MgNb2O15Pb5Ti2 (space group Cm) was studied in the study of doping limits (r2SCAN, against HSE06's band edges), where its p-type doping limit above the VBM equals 1.39 eV.

Within DFT-r2SCAN, GeHf (space group Pnma) is found to have a ρ_calc of 11.49 g/cm^3, a cohesion energy of 5.81 eV/atom and an electronic DOS g(EF) of 0.169 per eV per atom.

Within r2SCAN+rVV10, S5Sc6Se (space group C2/m) is found to have a magnetic moment per atom of 0.00 μ_B/atom.

Within DFT-r2SCAN, rubidium barium phosphate (space group Pnma) is found to have an ion-clamped dielectric constant (r²SCAN) of 2.83.

calcium tellurate (space group Pbcn) was studied in DFT-HSE06, where its calculated direct band gap equals 4.35 eV and its calculated band gap with SOC equals 4.36 eV.

Within DFT-r2SCAN, the (112) surface plane of dizirconium silicide (space group I4/mcm) is found to have an E_vac − EF of 3.29 eV.

InSbSi2 (space group I-42d) was studied in r2SCAN+rVV10, where its calculated direct band gap equals 0.72 eV.

Within DFT-r2SCAN, interstitial Co in Cd4ZnO5 (space group R3m) (remark: may include the filling of a band, with the framework broken) is found to have a Co binding energy (one added atom) of -0.49 eV.